Calculated properties

We ran harmonic transition-state theory on rev-vdW-DF2 on H₂* → 2 H* on the (110) facet of RhAl, Al/Rh-terminated and precovered with 6.9 Cl per nm² (surface cell area 1.01 nm²) (remark: this method missed its lab check on clean surfaces' barriers; any barrier to entering the layer is left out) and found that its log10 of the reactive sticking coefficient at 300 °C, neglecting site blocking by the layer is -0.1.

We ran harmonic transition-state theory on optB88-vdW//rev-vdW-DF2 on hydrogen loss from adsorbed N₂H₄ (N₂H₄* → NH₂NH* + H*) on the Rh(211) slab carrying 1.7 preadsorbed C5H4Me groups per nm² (surface cell area 1.78 nm²) (remark: the same calculation in rev-vdW-DF2 missed its lab check on clean surfaces' barriers; the layer has a lower arrangement that the search missed; any barrier to entering the layer is left out) and found that its log10 of the reactive sticking coefficient at 300 °C, neglecting site blocking by the layer is 0.0.

We ran harmonic transition-state theory on RPBE//rev-vdW-DF2 on the reaction Ru(CH2CHCHCH2)(CO)3* → Ru(CH2CHCHCH2)(CO)2* + CO* on Ru(0001) precovered with 10.1 H per nm² (1.59 nm² cell) (remark: the search may have missed a lower arrangement of the layer; may be too fast, as any rise to the separated fragments isn't counted) and found that its log10 of the reactive sticking coefficient at 300 °C, neglecting site blocking by the layer is -2.0.

When the reaction H2O* → OH* + H* on Mo(110) precovered with 3.6 PF3 per nm² (1.12 nm² cell) is calculated with harmonic transition-state theory on rev-vdW-DF2 (remark: this method missed its lab check on clean surfaces' barriers; any barrier to entering the layer is left out), the log10 of the reactive sticking coefficient at 300 °C, neglecting site blocking by the layer is 0.0.

When the elementary step SiHCl₃* → SiHCl₂* + Cl* on Mo₃Si(110) (Si termination) with CO pre-adsorbed at 3.0 per nm² (surface cell area 1.35 nm²) is calculated with harmonic transition-state theory on r²SCAN+rVV10//rev-vdW-DF2 (remark: the same calculation in rev-vdW-DF2 missed its lab check on clean surfaces' barriers; any barrier to entering the layer is left out; DFT didn't follow the whole path), the log10 of the reactive sticking coefficient at 300 °C, neglecting site blocking by the layer is -0.4.

We ran harmonic transition-state theory on RPBE//rev-vdW-DF2 on the reaction AlH3(N(CH3)3)* → AlH3* + N(CH3)3* on Ir(111) precovered with 3.1 acac per nm² (1.61 nm² cell, acac: acetylacetonate) (remark: the layer has a lower arrangement that the search missed; the barrier may be far too high, as the path may not begin at the reactant's lowest pose; the layer rearranges into a higher form than its reference, and a lower one may exist; the search may have missed a lower arrangement of the layer; any barrier to entering the layer is left out; only an estimate, as no saddle converged; may be too fast, as any rise to the separated fragments isn't counted) and found that its log10 of the reactive sticking coefficient at 300 °C, neglecting site blocking by the layer is 0.0.

When the reaction Co(iPr-dad)2* → Co(CH3CH(CH3)NCHCNCH(CH3)CH3)(iPr-dad)* + H* on Co/Si-terminated CoSi(100) precovered with 10.2 H per nm² (1.56 nm² cell, iPr-dad: 1,4-diisopropyl-1,4-diazabutadiene) is calculated with harmonic transition-state theory on rev-vdW-DF2 (remark: this method missed its lab check on clean surfaces' barriers; any barrier to entering the layer is left out; may be too fast, as any rise to the separated fragments isn't counted), the log10 of the reactive sticking coefficient at 300 °C, neglecting site blocking by the layer is -9.2.

When the reaction Cu(iPr-amd)* → Cu* + iPr-amd* on Al-terminated θ-CuAl2(001) precovered with 5.5 C2H5 per nm² (1.83 nm² cell, iPr-amd: N,N'-diisopropylacetamidinate) is calculated with harmonic transition-state theory on r²SCAN+rVV10//rev-vdW-DF2 (remark: the same calculation in rev-vdW-DF2 missed its lab check on clean surfaces' barriers; the surface itself rearranges; the layer rearranges into a higher form than its reference, and a lower one may exist; may be too fast, as any rise to the separated fragments isn't counted), the log10 of the reactive sticking coefficient at 300 °C, neglecting site blocking by the layer is 0.0.

We ran harmonic transition-state theory on RPBE//rev-vdW-DF2 on the reaction Ti(CH3CH(CH3)O)4* → Ti(CH3CH(CH3)O)3(CH3C(CH3)O)* + H* on Si-terminated C54-TiSi2(111) precovered with 7.7 CH3 per nm² (surface cell area 1.82 nm²) (remark: the surface itself rearranges; a lower path may have been missed; may be too fast, as any rise to the separated fragments isn't counted) and found that its log10 of the reactive sticking coefficient at 300 °C, neglecting site blocking by the layer is -31.9.

We ran harmonic transition-state theory on r²SCAN+rVV10//rev-vdW-DF2 on the surface reaction SiF₄* → SiF₃* + F* on CsCl-type RuSi (110), Ru/Si-terminated, carrying 12.3 F per nm² beforehand (surface cell area 0.97 nm²) (remark: the same calculation in rev-vdW-DF2 missed its lab check on clean surfaces' barriers; the layer has a lower arrangement that the search missed; the surface itself rearranges; counts from the reactant's rearranged layer; may include a further rebuilding of the surface) and found that its log10 of the reactive sticking coefficient at 300 °C, neglecting site blocking by the layer is -17.3.

We ran harmonic transition-state theory on r²SCAN+rVV10//rev-vdW-DF2 on the dissociation of adsorbed Co(CO)₃(NO) into adsorbed Co(CO)₃ and NO on Si-terminated CoSi₂(111) with 5.4 preadsorbed N atoms per nm² (surface cell area 1.12 nm²) (remark: the same calculation in rev-vdW-DF2 missed its lab check on clean surfaces' barriers; the layer has a lower arrangement that the search missed; the barrier may be too high, as the path starts above the reactants' lowest state; the saddle has no imaginary mode on a rigid slab; the surface itself rearranges; the layer rearranges into a higher form than its reference, and a lower one may exist; may include a further rebuilding of the surface; the layer is metastable) and found that its log10 of the reactive sticking coefficient at 300 °C, neglecting site blocking by the layer is 0.0.

When the reaction Mo((CH3)3CN)2(N(CH3)2)2* → Mo((CH3)3CN)2(CH3NCH2)(N(CH3)2)* + H* on Si-terminated tetragonal MoSi2(112) precovered with 3.6 I per nm² (1.65 nm² cell) is calculated with harmonic transition-state theory on optB88-vdW//rev-vdW-DF2 (remark: the same calculation in rev-vdW-DF2 missed its lab check on clean surfaces' barriers; any barrier to entering the layer is left out; may be too fast, as any rise to the separated fragments isn't counted), the log10 of the reactive sticking coefficient at 300 °C, neglecting site blocking by the layer is -1.2.

When the reaction Ni(CO)4* → Ni(CO)3* + CO* on Al/Ni-terminated NiAl(110) precovered with 4.3 C2H5 per nm² (0.94 nm² cell) is calculated with harmonic transition-state theory on r²SCAN+rVV10//rev-vdW-DF2 (remark: the same calculation in rev-vdW-DF2 missed its lab check on clean surfaces' barriers; the layer rearranges into a higher form than its reference, and a lower one may exist; any barrier to entering the layer is left out; may be too fast, as any rise to the separated fragments isn't counted), the log10 of the reactive sticking coefficient at 300 °C, neglecting site blocking by the layer is 0.0.

We ran harmonic transition-state theory on RPBE//rev-vdW-DF2 on the dissociation of adsorbed AlCl₃ into adsorbed AlCl₂ and Cl on the Br-covered, Al-terminated Al₃Ti(110) surface (8.6 Br nm⁻²) (surface cell area 1.4 nm²) (remark: the layer has a lower arrangement that the search missed; the surface itself rearranges; the layer rearranges into a higher form than its reference, and a lower one may exist; may include a further rebuilding of the surface; only an estimate, as no saddle converged; may be too fast, as any rise to the separated fragments isn't counted) and found that its log10 of the reactive sticking coefficient at 300 °C, neglecting site blocking by the layer is -17.6.

We ran harmonic transition-state theory on RPBE//rev-vdW-DF2 on the reaction AlH3(N(CH3)3)* → AlH2(N(CH3)3)* + H* on Al/Sc-terminated Al3Sc(111) precovered with 2.5 Me-amd per nm² (2.03 nm² cell, Me-amd: N,N'-dimethylacetamidinate) (remark: the layer rearranges into a higher form than its reference, and a lower one may exist; may be too fast, as any rise to the separated fragments isn't counted) and found that its log10 of the reactive sticking coefficient at 300 °C, neglecting site blocking by the layer is -7.4.

When the elementary step SiH₂I₂* → SiH₂I* + I* on TaSi₂(10-12) (Si termination) with CH₃O pre-adsorbed at 7.9 per nm² (surface cell area 1.53 nm²) is calculated with harmonic transition-state theory on RPBE//rev-vdW-DF2 (remark: the layer has a lower arrangement that the search missed; the surface itself rearranges; counts from the reactant's rearranged layer; the top may be too high, as its layer is in a higher form than the reactant's; the search may have missed a lower arrangement of the layer; may include a further rebuilding of the surface; the barrier may be far too high, as the top wasn't joined to the reactant; no saddle, as the path falls straight to the products; further bonds break past the saddle), the log10 of the reactive sticking coefficient at 300 °C, neglecting site blocking by the layer is -30.1.

When the RuCl₂(CO)₃* → RuCl₂(CO)₂* + CO* step on Al-terminated RuAl(100) already holding 3.7 C₂H₅* per nm² (surface cell area 1.07 nm²) is calculated with harmonic transition-state theory on rev-vdW-DF2 (remark: this method missed its lab check on clean surfaces' barriers; may be too fast, as any rise to the separated fragments isn't counted), the log10 of the reactive sticking coefficient at 300 °C, neglecting site blocking by the layer is 0.0.